Computed values

tolovkite (IrSbS), carriers: holes; DFT-HSE06; non-SOC HSE06 hole mass mh along the lowest-mass direction: 0.46 m0; heaviest-direction effective mass of holes from the HSE06 hybrid functional neglecting spin-orbit interaction: 0.46 m0; assured hole DOS mass mdh calculated with the HSE06 hybrid functional neglecting spin–orbit coupling: 2.44 m0; valence band complexity factor Nv*K* from HSE06 without spin-orbit coupling: 12.4; assured p-type complexity factor (non-SOC HSE06): 12.4; min[EVB(k) − E_(VB−1)(k)] near the VBM (HSE06, SOC neglected): 0.14 eV